crystal, space group, system, functional, remark, result
NiRu4Y5(110) surface, "P4/mmm, no. 123", 4.8 Å film, r2SCAN meta-GGA, -, average nearest-neighbour interatomic distance 2.658 angstrom; slab thickness between the outermost nuclei 3.824 angstrom; separation of the closest pair of atoms 2.489 angstrom
AlOsO4, "P21/c, no. 14", -, DFT-LDA, -, density of states within about 0.4 eV of the Fermi energy 0.565 states/eV per atom; spin polarisation in the vicinity of the Fermi level -10.40 %; max. atomic spin moment ms 0.317 Bohr magnetons
GaI2 (gallium diiodide), "C2, no. 5", "(100) surface, 8.2 Å film", r²SCAN+rVV10, -, ionization energy 6.57 eV
YGeBi(001) surface, "Cmcm, no. 63", 10.4 Å film, HSE06 hybrid DFT, -, WF 4.11 eV
SnHf2S6, "P-31m, no. 162", "ultrathin sheet, 1 layer", DFT-LDA, -, ionization energy 6.76 eV
Ga5Co2La(100) surface, "Immm, no. 71", 4.0 Å film, r2SCAN meta-GGA, -, average nearest-neighbour interatomic distance 2.417 angstrom; slab thickness between the outermost nuclei 2.128 angstrom; separation of the closest pair of atoms 2.336 angstrom
scheelite-type yttrium orthovanadate, "I41/a, no. 88", "neutral vanadium antisite on the yttrium site, 24-atom cell", r²SCANh, "doubtful: differences from other cells or methods may come from unequal k-meshes, smearings or other settings", max. atomic spin moment ms 1.629 Bohr magnetons
AgCrTi2(110) surface, "P4/mmm, no. 123", 6.4 Å film, r2SCAN meta-GGA, -, WF 4.28 eV
Pb2Sn2SeTe3, R-3m, -, PET-OMat-S (machine-learned potential), -, C44 33.73 GPa; polycrystalline Poisson's ratio ν (Hill average) 0.287; longitudinal acoustic velocity (polycrystalline average) 3.042 km/s; polycrystalline transverse sound velocity 1.662 km/s; Debye temperature from elastic wave velocities 172.4 K
Nb3Te4, "P63/m, no. 176", "Zr(Nb), 1 in 12", HSE06 hybrid DFT, -, density of states within about 0.4 eV of the Fermi energy 0.267 states/eV per atom
CaNb2O6, C2/m, "(010) surface, 3.8 Å film", HSE06 hybrid DFT, -, calculated bandgap energy 4.99 eV
Cu7Pt4Rh, "P-3m1, no. 164", "Al(Pt) (site 2 of 2), 6.25% Al", AM05, -, density of states within about 0.4 eV of the Fermi energy 0.549 states/eV per atom
InAuLu(10-10) surface, "P-62m, no. 189", 6.7 Å film, GGA-PBEsol, doubtful, density of states within about 0.2 eV of the Fermi energy 0.696 states/eV per atom
Ti2WRh, -, "(110) film, about 9 Å thick", GGA-PBEsol, -, WF 4.52 eV
FeNb, "Pm-3m, no. 221", -, HSE06 hybrid DFT, -, calculated bandgap energy 0.00 eV
Ba5Rh2Au, Fmmm, "Ni substituting for Au, 1 in 4", r2SCAN meta-GGA, -, unit cell dimension a 11.81 angstrom; unit-cell edge length b 11.82 angstrom; c-axis length 15.58 angstrom; avg. dopant–NN distance (10 neighbors) 3.610 angstrom; relative change in volume per atom -0.859 %